First-principles data

[MS1] BeCuAgSnTe4 in I-4: volume per atom = 28.2 Å^3/atom
[r²SCAN] ordered AuAlS0.5Te0.5Se in C2: volume per atom = 24.7 Å^3/atom
[PBEsol] Cs2Ag2HfSe4 in C222: volume per atom = 30.4 Å^3/atom
[PET-OMat-S (machine-learned potential)] SrPb5Te6 in C2/m: volume per atom = 36.0 Å^3/atom